Simulation summary

Calculations on L10 AgAu with r²SCAN (remark: metallic, and in good metals electrons carry most of the heat) yield an electronic thermal conductivity by Wiedemann Franz at 300 K of 270 W/(m K), a bulk over shear modulus of 4.40, a longitudinal sound speed of 3.38 km/s, a transverse sound speed of 1.41 km/s, a mean sound speed of 1.60 km/s, a Debye temperature of 184 K and a minimum lattice thermal conductivity of 0.51 W/(m K).
With r²SCAN, we obtain for C1 N4 Ti5 (R-3m, No. 166) (remark: metallic, and in good metals electrons carry most of the heat) an electronic thermal conductivity by Wiedemann Franz at 300 K of 38 W/(m K), a bulk over shear modulus of 1.41, a longitudinal sound speed of 10.3 km/s, a transverse sound speed of 6.21 km/s, a mean sound speed of 6.87 km/s, a Debye temperature of 962 K and a minimum lattice thermal conductivity of 2.8 W/(m K).
With r²SCAN, we obtain for NdMgPt (P-62m) (remark: metallic, and in good metals electrons carry most of the heat) an electronic thermal conductivity by Wiedemann Franz at 300 K of 12 W/(m K), a bulk over shear modulus of 3.42, a longitudinal sound speed of 3.59 km/s, a transverse sound speed of 1.65 km/s, a mean sound speed of 1.86 km/s, a Debye temperature of 196 K and a minimum lattice thermal conductivity of 0.48 W/(m K).
With r²SCAN, we obtain for Ba3 Ga1 Ge3 (Imm2, No. 44) (remark: metallic, and in good metals electrons carry most of the heat) an electronic thermal conductivity by Wiedemann Franz at 300 K of 5.8 W/(m K), a bulk over shear modulus of 1.51, a longitudinal sound speed of 3.58 km/s, a transverse sound speed of 2.12 km/s, a mean sound speed of 2.35 km/s, a Debye temperature of 223 K and a minimum lattice thermal conductivity of 0.44 W/(m K).
With r²SCAN, we obtain for Ag1 Cu1 Hf2 (P4mm, No. 99) (remark: metallic, and in good metals electrons carry most of the heat) an electronic thermal conductivity by Wiedemann Franz at 300 K of 40 W/(m K), a bulk over shear modulus of 2.36, a longitudinal sound speed of 4.10 km/s, a transverse sound speed of 2.13 km/s, a mean sound speed of 2.39 km/s, a Debye temperature of 271 K and a minimum lattice thermal conductivity of 0.68 W/(m K).
Calculations on Ca1 Ge1 Ta1 (P4/nmm, No. 129) with r²SCAN (remark: metallic, and in good metals electrons carry most of the heat) yield an electronic thermal conductivity by Wiedemann Franz at 300 K of 18 W/(m K), a bulk over shear modulus of 1.59, a longitudinal sound speed of 4.12 km/s, a transverse sound speed of 2.41 km/s, a mean sound speed of 2.67 km/s, a Debye temperature of 284 K and a minimum lattice thermal conductivity of 0.63 W/(m K).
With r²SCAN, we obtain for LaFeCoC2 (I-4m2) (remark: metallic, and in good metals electrons carry most of the heat) an electronic thermal conductivity by Wiedemann Franz at 300 K of 40 W/(m K), a bulk over shear modulus of 1.82, a longitudinal sound speed of 6.42 km/s, a transverse sound speed of 3.62 km/s, a mean sound speed of 4.02 km/s, a Debye temperature of 521 K and a minimum lattice thermal conductivity of 1.4 W/(m K).
With r²SCAN, we obtain for Mg1 Sc2 Si2 (P4/mbm, No. 127) (remark: metallic, and in good metals electrons carry most of the heat) an electronic thermal conductivity by Wiedemann Franz at 300 K of 25 W/(m K), a bulk over shear modulus of 1.27, a longitudinal sound speed of 7.82 km/s, a transverse sound speed of 4.84 km/s, a mean sound speed of 5.34 km/s, a Debye temperature of 600 K and a minimum lattice thermal conductivity of 1.4 W/(m K).